First-principles data

According to harmonic transition-state theory on optB88-vdW//rev-vdW-DF2, cleavage of chlorine from surface-bound SiCl2F2, with SiClF2 and Cl both staying adsorbed, on tetragonal WSi2(112) terminated by silicon (remark: the same calculation in rev-vdW-DF2 missed its lab check on barriers; the saddle is mainly another motion than the bond's breaking) has a log₁₀ of the forward rate constant kf (s⁻¹) at 200 °C of 8.1, a log₁₀ of the forward rate constant kf (s⁻¹) at 300 °C of 8.8, a log₁₀ of the forward rate constant kf (s⁻¹) at 400 °C of 9.3, a 300 °C reverse rate constant per site at unit coverages, log10(k/s⁻¹) of -2.8 and a log10 of the fraction of gas-phase collisions with the surface that lead to reaction at 300 °C of -3.9.

According to DFT-HSE06, vacancy-assisted diffusion of substitutional Al on Zn sites in wurtzite ZnO (space group P63mc, hexagonal) (path: the lowest for long-range travel within one plane, charge -1) (remark: not checked against measurements) has an E_mig of 2.02 eV.

At the DFT-HSE06 level, the Si(i) defect in hafnium oxide (HfO2) (space group Pca21, orthorhombic) shows a dNN(Si–O) at q = +4 of 1.76 angstrom, a dNN(Si–O) at q = +2 of 1.66 angstrom, a dNN(Si–O) at q = 0 of 1.71 angstrom and a dNN(Si–O) at q = -2 of 1.76 angstrom.

At the PBEsol + Boltzmann transport with a constant mean free path level, intermetallic La4Rh3 (space group I-43d, cubic) (after r2SCAN structural relaxation) (remark: the same calculation in r2SCAN missed its lab check) shows an apparent charge-carrier density from the modulus of the mean Hall constant at 295 K of 3.68 ×10²² cm⁻³ and a Hall mobility μH at 295 K per nanometer of mean free path of 0.688 cm² V⁻¹ s⁻¹.